Relaxed structures from a DFT study of the step SiMe3Cl → SiMe3* + Cl* on bare TiN(100)

They can include metastable forms, forms that only their symmetry keeps from distorting, and reference structures, such as a clean host or a free molecule. Many lattices were held, and may come from another functional. Learned potentials proposed many of the starting structures, and made any amorphous part.

A slab (3 C, 1 Cl, 9 H, 52 N, 1 Si and 52 Ti atoms), relaxed in r2SCAN+rVV10 with the first 52 atoms held:
118
Lattice="10.77 0 0 0 10.77 0 0 0 20" pbc="T T F"
N 0 0 4.75
Ti 2.071 0.414 4.75
N 4.142 0.828 4.75
Ti 6.214 1.243 4.75
N 8.285 1.657 4.75
Ti 10.356 2.071 4.75
N 1.657 2.485 4.75
Ti 3.728 2.9 4.75
N 5.799 3.314 4.75
Ti 7.87 3.728 4.75
N 9.942 4.142 4.75
Ti 1.243 4.557 4.75
N 3.314 4.971 4.75
Ti 5.385 5.385 4.75
N 7.456 5.799 4.75
Ti 9.527 6.214 4.75
N 0.828 6.628 4.75
Ti 2.9 7.042 4.75
N 4.971 7.456 4.75
Ti 7.042 7.87 4.75
N 9.113 8.285 4.75
Ti 0.414 8.699 4.75
N 2.485 9.113 4.75
Ti 4.557 9.527 4.75
N 6.628 9.942 4.75
Ti 8.699 10.356 4.75
Ti 0 0 6.862
N 2.071 0.414 6.862
Ti 4.142 0.828 6.862
N 6.214 1.243 6.862
Ti 8.285 1.657 6.862
N 10.356 2.071 6.862
Ti 1.657 2.485 6.862
N 3.728 2.9 6.862
Ti 5.799 3.314 6.862
N 7.87 3.728 6.862
Ti 9.942 4.142 6.862
N 1.243 4.557 6.862
Ti 3.314 4.971 6.862
N 5.385 5.385 6.862
Ti 7.456 5.799 6.862
N 9.527 6.214 6.862
Ti 0.828 6.628 6.862
N 2.9 7.042 6.862
Ti 4.971 7.456 6.862
N 7.042 7.87 6.862
Ti 9.113 8.285 6.862
N 0.414 8.699 6.862
Ti 2.485 9.113 6.862
N 4.557 9.527 6.862
Ti 6.628 9.942 6.862
N 8.699 10.356 6.862
N 0.005 0.001 8.983
Ti 2.088 0.419 8.962
N 4.142 0.828 9.013
Ti 6.192 1.245 8.967
N 8.282 1.657 8.983
Ti 10.362 2.063 8.958
N 1.661 2.485 8.986
Ti 3.734 2.892 8.979
N 5.795 3.314 8.991
Ti 7.86 3.728 8.97
N 9.946 4.141 8.984
Ti 1.261 4.558 8.976
N 3.315 4.968 8.986
Ti 5.376 5.388 9.006
N 7.452 5.796 8.988
Ti 9.518 6.215 8.969
N 0.829 6.631 8.985
Ti 2.917 7.039 8.985
N 4.971 7.462 8.984
Ti 7.028 7.861 8.98
N 9.109 8.285 8.984
Ti 0.416 8.708 8.96
N 2.487 9.113 8.987
Ti 4.552 9.534 8.973
N 6.627 9.944 8.986
Ti 8.701 10.356 8.958
Ti 8.307 1.661 10.967
Ti 1.662 2.462 10.976
Ti 5.813 3.218 10.981
Ti 9.963 4.131 10.971
Ti 3.213 4.96 11.001
Ti 7.551 5.802 10.978
Ti 0.807 6.644 10.972
Ti 4.963 7.55 10.997
Ti 9.108 8.3 10.972
Ti 2.47 9.119 10.977
Ti 6.636 9.971 10.977
Ti 10.765 10.767 10.972
N 2.051 0.409 11.087
N 6.235 1.245 11.092
N 10.359 2.064 11.121
N 3.725 2.908 11.079
N 7.878 3.723 11.114
N 1.231 4.551 11.126
N 9.529 6.216 11.136
N 2.889 7.049 11.126
N 7.051 7.874 11.117
N 0.408 8.706 11.122
N 4.556 9.526 11.094
N 8.704 10.359 11.122
Ti 4.13 0.807 11.178
N 5.392 5.382 11.392
Si 5.199 5.512 13.14
H 2.641 5.058 13.271
H 4.645 8.076 13.257
Cl 4.162 0.85 13.575
C 3.585 4.751 13.748
H 3.629 3.658 13.755
H 7.566 4.965 13.809
C 5.253 7.3 13.751
H 6.277 7.678 13.809
H 6.541 3.526 13.862
C 6.559 4.606 14.053
H 3.473 5.089 14.786
H 4.849 7.276 14.77
H 6.412 4.744 15.13

A slab (3 C, 1 Cl, 9 H, 52 N, 1 Si and 52 Ti atoms), relaxed in rev-vdW-DF2 with the first 52 atoms held:
118
Lattice="10.77 0 0 0 10.77 0 0 0 20" pbc="T T F"
N 0 0 4.75
Ti 2.071 0.414 4.75
N 4.142 0.828 4.75
Ti 6.214 1.243 4.75
N 8.285 1.657 4.75
Ti 10.356 2.071 4.75
N 1.657 2.485 4.75
Ti 3.728 2.9 4.75
N 5.799 3.314 4.75
Ti 7.87 3.728 4.75
N 9.942 4.142 4.75
Ti 1.243 4.557 4.75
N 3.314 4.971 4.75
Ti 5.385 5.385 4.75
N 7.456 5.799 4.75
Ti 9.527 6.214 4.75
N 0.828 6.628 4.75
Ti 2.9 7.042 4.75
N 4.971 7.456 4.75
Ti 7.042 7.87 4.75
N 9.113 8.285 4.75
Ti 0.414 8.699 4.75
N 2.485 9.113 4.75
Ti 4.557 9.527 4.75
N 6.628 9.942 4.75
Ti 8.699 10.356 4.75
Ti 0 0 6.862
N 2.071 0.414 6.862
Ti 4.142 0.828 6.862
N 6.214 1.243 6.862
Ti 8.285 1.657 6.862
N 10.356 2.071 6.862
Ti 1.657 2.485 6.862
N 3.728 2.9 6.862
Ti 5.799 3.314 6.862
N 7.87 3.728 6.862
Ti 9.942 4.142 6.862
N 1.243 4.557 6.862
Ti 3.314 4.971 6.862
N 5.385 5.385 6.862
Ti 7.456 5.799 6.862
N 9.527 6.214 6.862
Ti 0.828 6.628 6.862
N 2.9 7.042 6.862
Ti 4.971 7.456 6.862
N 7.042 7.87 6.862
Ti 9.113 8.285 6.862
N 0.414 8.699 6.862
Ti 2.485 9.113 6.862
N 4.557 9.527 6.862
Ti 6.628 9.942 6.862
N 8.699 10.356 6.862
N 0.005 0.001 8.986
Ti 2.088 0.418 8.963
N 4.143 0.828 9.013
Ti 6.193 1.244 8.966
N 8.282 1.657 8.985
Ti 10.361 2.064 8.959
N 1.66 2.484 8.988
Ti 3.733 2.891 8.977
N 5.796 3.313 8.991
Ti 7.862 3.728 8.97
N 9.946 4.141 8.986
Ti 1.258 4.557 8.974
N 3.314 4.968 8.986
Ti 5.377 5.388 9
N 7.453 5.797 8.989
Ti 9.52 6.216 8.968
N 0.828 6.63 8.988
Ti 2.915 7.039 8.985
N 4.971 7.462 8.985
Ti 7.03 7.862 8.98
N 9.11 8.286 8.987
Ti 0.416 8.707 8.961
N 2.486 9.113 8.99
Ti 4.552 9.536 8.973
N 6.627 9.944 8.988
Ti 8.702 10.355 8.959
Ti 8.304 1.66 10.972
Ti 1.661 2.465 10.98
Ti 5.814 3.225 10.982
Ti 9.96 4.132 10.976
Ti 3.22 4.96 11.001
Ti 7.544 5.802 10.981
Ti 0.81 6.642 10.978
Ti 4.963 7.543 10.999
Ti 9.108 8.298 10.978
Ti 2.471 9.117 10.982
Ti 6.636 9.967 10.981
Ti 10.766 10.768 10.977
N 2.053 0.409 11.093
N 6.235 1.245 11.097
N 10.359 2.065 11.127
N 3.725 2.909 11.085
N 7.877 3.723 11.121
N 1.232 4.552 11.13
N 9.529 6.215 11.141
N 2.891 7.048 11.135
N 7.05 7.872 11.125
N 0.409 8.706 11.128
N 4.557 9.525 11.1
N 8.704 10.359 11.127
Ti 4.132 0.81 11.176
N 5.392 5.379 11.401
Si 5.19 5.5 13.166
H 2.614 5.052 13.269
H 4.653 8.077 13.268
Cl 4.166 0.849 13.577
H 3.602 3.64 13.778
C 3.558 4.742 13.763
H 7.564 4.929 13.834
C 5.258 7.297 13.777
H 6.293 7.669 13.835
H 6.521 3.482 13.876
C 6.549 4.569 14.078
H 3.437 5.092 14.806
H 4.846 7.281 14.803
H 6.398 4.701 15.164

A slab (3 C, 1 Cl, 9 H, 52 N, 1 Si and 52 Ti atoms), relaxed in PBEsol with the first 52 atoms held:
118
Lattice="10.77 0 0 0 10.77 0 0 0 20" pbc="T T F"
N 0 0 4.75
Ti 2.071 0.414 4.75
N 4.142 0.828 4.75
Ti 6.214 1.243 4.75
N 8.285 1.657 4.75
Ti 10.356 2.071 4.75
N 1.657 2.485 4.75
Ti 3.728 2.9 4.75
N 5.799 3.314 4.75
Ti 7.87 3.728 4.75
N 9.942 4.142 4.75
Ti 1.243 4.557 4.75
N 3.314 4.971 4.75
Ti 5.385 5.385 4.75
N 7.456 5.799 4.75
Ti 9.527 6.214 4.75
N 0.828 6.628 4.75
Ti 2.9 7.042 4.75
N 4.971 7.456 4.75
Ti 7.042 7.87 4.75
N 9.113 8.285 4.75
Ti 0.414 8.699 4.75
N 2.485 9.113 4.75
Ti 4.557 9.527 4.75
N 6.628 9.942 4.75
Ti 8.699 10.356 4.75
Ti 0 0 6.862
N 2.071 0.414 6.862
Ti 4.142 0.828 6.862
N 6.214 1.243 6.862
Ti 8.285 1.657 6.862
N 10.356 2.071 6.862
Ti 1.657 2.485 6.862
N 3.728 2.9 6.862
Ti 5.799 3.314 6.862
N 7.87 3.728 6.862
Ti 9.942 4.142 6.862
N 1.243 4.557 6.862
Ti 3.314 4.971 6.862
N 5.385 5.385 6.862
Ti 7.456 5.799 6.862
N 9.527 6.214 6.862
Ti 0.828 6.628 6.862
N 2.9 7.042 6.862
Ti 4.971 7.456 6.862
N 7.042 7.87 6.862
Ti 9.113 8.285 6.862
N 0.414 8.699 6.862
Ti 2.485 9.113 6.862
N 4.557 9.527 6.862
Ti 6.628 9.942 6.862
N 8.699 10.356 6.862
Ti 2.087 0.418 8.944
Ti 6.194 1.243 8.947
Ti 10.361 2.062 8.94
Ti 9.52 6.216 8.949
Ti 0.416 8.708 8.943
Ti 8.703 10.356 8.941
N 0.005 0 8.962
N 4.142 0.827 8.993
N 8.282 1.657 8.963
N 1.66 2.484 8.966
Ti 3.733 2.892 8.957
N 5.796 3.312 8.971
Ti 7.862 3.728 8.951
N 9.946 4.141 8.964
Ti 1.259 4.557 8.956
N 3.314 4.968 8.966
Ti 5.376 5.388 8.987
N 7.453 5.797 8.969
N 0.829 6.63 8.966
Ti 2.917 7.038 8.967
N 4.971 7.462 8.966
Ti 7.029 7.862 8.961
N 9.11 8.286 8.964
N 2.487 9.113 8.968
Ti 4.552 9.534 8.955
N 6.627 9.944 8.968
Ti 8.305 1.659 10.931
Ti 1.66 2.463 10.941
Ti 5.815 3.218 10.945
Ti 9.96 4.131 10.935
Ti 7.55 5.803 10.944
Ti 0.808 6.642 10.938
Ti 9.109 8.299 10.937
Ti 2.469 9.117 10.944
Ti 6.637 9.968 10.943
Ti 10.767 10.768 10.936
N 3.723 2.908 11.047
Ti 3.214 4.957 10.97
Ti 4.962 7.549 10.969
N 2.049 0.409 11.06
Ti 4.13 0.81 11.127
N 6.238 1.243 11.064
N 10.359 2.064 11.092
N 7.879 3.722 11.088
N 1.229 4.551 11.098
N 9.531 6.215 11.107
N 2.888 7.049 11.099
N 7.053 7.873 11.092
N 0.409 8.706 11.093
N 4.556 9.527 11.073
N 8.704 10.358 11.092
N 5.393 5.378 11.322
Si 5.166 5.512 13.076
H 2.584 4.988 13.15
H 4.663 8.115 13.155
Cl 4.155 0.89 13.516
H 3.628 3.636 13.715
C 3.543 4.737 13.659
C 5.225 7.307 13.677
H 6.468 3.505 13.836
H 7.532 4.937 13.762
H 6.264 7.655 13.791
C 6.511 4.597 14.012
H 3.394 5.126 14.684
H 4.759 7.294 14.681
H 6.359 4.756 15.096
